Task: estimate the DFT (r2SCAN) result for an O atom (bonded to 2 Ga and 1 Zn at 1.80 to 2.03 Å) in a-InGaZnO4 (low density, 4.75 g/cc) (pristine structure from quench run 6) (remark: such values missed their lab check; a learned potential made the glass; the sign means little, as η is near 1).
Answer: nuclear quadrupole coupling constant C_Q of ¹⁷O 3.88 MHz and EFG asymmetry parameter η 0.90